First-principles data

When gaseous AlI (name: aluminium monoiodide) is calculated with binary-encounter-Bethe (BEB) theory on Hartree-Fock orbitals with an ωB97M-V threshold (remark: not checked against measurements), the electron-impact ionization rate coefficient (Maxwellian electrons, kT = 2 eV) is 7.8e-16 m³/s, the electron-impact ionization rate coefficient (Maxwellian electrons, kT = 3 eV) is 4.9e-15 m³/s, the electron-impact ionization rate coefficient (Maxwellian electrons, kT = 5 eV) is 2.5e-14 m³/s and the electron-impact ionization rate coefficient (Maxwellian electrons, kT = 10 eV) is 9.5e-14 m³/s.

When gaseous GeH2Cl2 (name: dichlorogermane) is calculated with binary-encounter-Bethe (BEB) theory on Hartree-Fock orbitals with an ωB97M-V threshold (remark: not checked against measurements), the electron-impact ionization rate coefficient (Maxwellian electrons, kT = 2 eV) is 1.4e-16 m³/s, the electron-impact ionization rate coefficient (Maxwellian electrons, kT = 3 eV) is 1.5e-15 m³/s, the electron-impact ionization rate coefficient (Maxwellian electrons, kT = 5 eV) is 1.2e-14 m³/s and the electron-impact ionization rate coefficient (Maxwellian electrons, kT = 10 eV) is 6.8e-14 m³/s.

When gaseous Zn(SiMe3) (name: (trimethylsilyl)zinc) is calculated with binary-encounter-Bethe (BEB) theory on Hartree-Fock orbitals with an ωB97M-V threshold (remark: not checked against measurements), the electron-impact ionization rate coefficient (Maxwellian electrons, kT = 2 eV) is 1.6e-15 m³/s, the electron-impact ionization rate coefficient (Maxwellian electrons, kT = 3 eV) is 7.2e-15 m³/s, the electron-impact ionization rate coefficient (Maxwellian electrons, kT = 5 eV) is 3.2e-14 m³/s and the electron-impact ionization rate coefficient (Maxwellian electrons, kT = 10 eV) is 1.3e-13 m³/s.

When gaseous HfFCl3 (name: trichlorofluorohafnium) is calculated with binary-encounter-Bethe (BEB) theory on Hartree-Fock orbitals with an ωB97M-V threshold (remark: not checked against measurements; Hartree-Fock's electronic state may differ from DFT's), the electron-impact ionization rate coefficient (Maxwellian electrons, kT = 2 eV) is 1.2e-16 m³/s, the electron-impact ionization rate coefficient (Maxwellian electrons, kT = 3 eV) is 1.5e-15 m³/s, the electron-impact ionization rate coefficient (Maxwellian electrons, kT = 5 eV) is 1.3e-14 m³/s and the electron-impact ionization rate coefficient (Maxwellian electrons, kT = 10 eV) is 7.9e-14 m³/s.